Compound; Functional; Remark; Hole barrier from the lower sheet into the upper [eV]
MoSeS/PtSTe heterobilayer; r²SCAN+rVV10 with HSE06 band edges; this method failed a lab check: barrier for holes; 1.181
MgPSe3/SnSe2 heterobilayer; r²SCAN+rVV10 with HSE06 band edges; this method failed a lab check: barrier for holes; 0.117
MgAl2Se4 on HfNI; r²SCAN+rVV10 with HSE06 band edges; this method failed a lab check: barrier for holes; 0.154
MoSSe/WSi2N4 heterobilayer; r²SCAN+rVV10 with HSE06 band edges; this method failed a lab check: barrier for holes; -0.138
GeS/PtSTe heterobilayer; r²SCAN+rVV10 with HSE06 band edges; this method failed a lab check: barrier for holes; 0.479
GaGeTe on ZrNCl; r²SCAN+rVV10 with HSE06 band edges; this method failed a lab check: barrier for holes; -2.126
MgPSe3 on BiOBr; r²SCAN+rVV10 with HSE06 band edges; this method failed a lab check: barrier for holes; -1.362
PtSeTe/PtSTe heterobilayer; r²SCAN+rVV10 with HSE06 band edges; this method failed a lab check: barrier for holes; -0.149
MoO3/PtO2 heterobilayer; r²SCAN+rVV10 with HSE06 band edges; this method failed a lab check: barrier for holes; 1.255
ZrSeS/MoxW1−xSe2 (x = 0.25) heterobilayer; r²SCAN+rVV10 with HSE06 band edges; this method failed a lab check: barrier for holes; 0.851
MoxW1−xSe2 (x = 0.25)/ZrS2 heterobilayer; r²SCAN+rVV10 with HSE06 band edges; this method failed a lab check: barrier for holes; -1.578
PbFI on MoTe2; r²SCAN+rVV10 with HSE06 band edges; this method failed a lab check: barrier for holes; 1.928